| crystal | system | theory | remark | O 1s CLS vs. gaseous H2O2 (O site bonded to H and O) [eV] |
|---|---|---|---|---|
| fluorinated monoclinic HfO2(-111) surface (18.3 F/nm²) | O atom (bonded to H and O, and to Hf of the surface; donating an H bond to F) of intact adsorbed H2O2, coverage 0.76 per nm² | HSE06 ΔSCF on r2SCAN+rVV10 geometries | not checked against measurements; the surface is metastable, as it has a lower form; a bond of the surface opens; less sure, as electrons probably drifted into a level that the hole pulls down | 0.71 |